At the B3LYP-D4/C-PCM with 12 explicit outer waters level, [Cu(C₆H₅O)(H₂O)₂] in aqueous solution (T-shaped, singlet, ligand bound by 1 phenolic O; ligand, in any protonation state: phenolate) shows an average bond distance between Cu and the ligand's phenolic O of 1.907 angstrom, an average Cu–Ow bond distance of 2.183 angstrom, a number of H-bonds donated by the solute to the outer waters of 4 and a number of hydrogen bonds donated to the solute by outer-shell water molecules of 4.